First-principles data

Calculations on ZrSnTe4 in P-3m1, No. 164 (-0.5% biaxial strain parallel to (0001)) with r2SCAN+D3(BJ) yield a strain normal to the (0001) plane of 0.449 %.
With PBE, we obtain for ilmenite-type ZnGeO3 in R-3 (-1% biaxial strain in the (10-10) plane) an energy relative to the unstrained cell of 2.000 meV/atom and a mean in-plane stress, positive in tension of -2.919 GPa.
With LDA, we obtain for In4PAs3 in Cmm2 a volume of 26.9 Å³ per atom.
Calculations on ordered InSe0.75S0.25 in P3m1, No. 156 (-1% biaxial strain parallel to (0001)) with PBE0@PBE yield a calculated smallest direct gap of 1.945 eV.
With PBEsol, we obtain for GeSi5 in Imm2, No. 44 a lowest optical phonon at the zone centre (negative if imaginary) of 111.8 cm⁻¹.
Calculations on CaAgOF in P4/nmm, No. 129 with PBE yield an energy of formation of -1.95 eV per atom.
Calculations on In2B2N3P in P3m1, No. 156 with LDA yield a density of states within about 0.2 eV of the Fermi level of 0.251 states/eV per atom.
Calculations on AuO2 in Fm-3m, No. 225 with LDA (remark: doubtful: it includes the strain energy of another functional's geometry) yield an energy relative to the Fd-3m structure of 96.75 meV/atom.